Calculated properties

RPBE gives a 3-atom Pd cluster on Mo(110) (lowest form found, unreacted with the surface) (remark: the same calculation in r2SCAN+rVV10 missed its lab check) an energy released per atom when isolated adatoms aggregate into the cluster (positive if exothermic) of 0.04 eV, a single-atom removal energy, referenced to an isolated adatom on the surface of 0.08 eV and an average binding energy per atom of the supported cluster, free-atom reference (positive = bound) of 3.80 eV.

a collision-limit estimate on PBE0-D3(BJ) gives the gas-phase reaction MoOCl4 → MoCl4 + O (remark: not checked against measurements) an upper-limit estimate of log10(k∞ / s⁻¹) at T = 200 °C of -30.1, an upper-limit estimate of log10(k∞ / s⁻¹) at T = 300 °C of -21.8 and an upper-limit estimate of log10(k∞ / s⁻¹) at T = 400 °C of -16.0.

LAK on r2SCAN geometries gives an O atom (bonded to 2 In and 2 Ga; 2.86 Å from the defect) at an O vacancy holding one H (charge -1; as H on metal; the missing O was bonded to 3 In and 1 Ga; nearest metals In at 1.6 Å, In at 1.7 Å, In at 2.5 Å, In at 3.3 Å and In at 3.4 Å) in amorphous 4:1:1 indium-gallium-zinc oxide (remark: such values missed their lab check; a learned potential made the glass; it may ionize in a larger cell; metals trap two of the electrons, and in HSE06 such forms are almost never as stable as charge +1) a ¹⁷O quadrupole coupling constant (C_Q) of 3.60 MHz.

r2SCAN+rVV10//rev-vdW-DF2 gives adsorbed COH on Hf/N-terminated HfN(100) (remark: the same calculation in rev-vdW-DF2 missed its lab check; the program warned about an electronic state) a formation energy E_f with respect to gaseous CH₄, H₂O and H₂ of 2.68 eV.

transition-state theory on r2SCAN+rVV10 predicts that the reaction Mo(NtBu)2(NMe2)2 → Mo(NtBu)(NMe2)2* + NtBu* (Mo(NtBu)2(NMe2)2 = bis(tert-butylimido)bis(dimethylamido)molybdenum) at a full inhibitor layer of acetylacetone (enol) (bound by Hacac → C5H7O2* + ½ H2; 2.7 per nm²) on bare W(110) (1.48 nm² cell, gas at 10 Pa) (remark: not checked against measurements; from a constrained structure, not a true saddle; with estimated vibrations) has a lg(A/s⁻¹) for the forward reaction of the adsorbed reactant, T = 250 °C of 9.2 and a base-10 logarithm of the unimolecular rate constant from the adsorbed state in s⁻¹ at 250 °C of -72.5.

HSE06-D3//r2SCAN+rVV10 gives atomic H adsorbed on bare Si(111), with adatoms and rest atoms (2×2) (coverage 0.65 per nm²) (remark: the same calculation in r2SCAN+rVV10 missed its lab check; the gap nearly closes, so it's sensitive to the cell and method) a ΔE_ads (negative means binding) of -3.19 eV and an Ead referenced to 0.5 H₂ of -0.93 eV.

scalar-relativistic r2SCAN gives an isolated system of two neutral ruthenium atoms (lowest electronic state found, the interaction energy over the bare nuclei's repulsion) (remark: not checked against measurements) a screening function at an interatomic distance of 0.7 Å of 0.0233, a screening function at an interatomic distance of 0.8 Å of 0.0154, a screening function at an interatomic distance of 0.9 Å of 0.0100, a screening function at an interatomic distance of 1 Å of 0.00659, a screening function at an interatomic distance of 1.1 Å of 0.00430 and a screening function at an interatomic distance of 1.2 Å of 0.00275.

DFT-r2SCAN predicts that an O atom (bonded to 1 Ga and 2 Zn; 3.06 Å from the defect) at an O vacancy holding two H (charge +2; as one H on metal and a hydroxyl; the missing O was bonded to 2 Ga and 2 Zn; nearest metals Ga at 1.8 Å, Zn at 2.6 Å, Zn at 2.9 Å, Ga at 3.0 Å and Zn at 3.1 Å) in amorphous Ga-Zn oxide (Ga:Zn = 1:1) (remark: such values missed their lab check; a learned potential made the glass) has a ¹⁷O quadrupole coupling constant (C_Q) of 4.24 MHz and a quadrupole asymmetry parameter η of 0.30.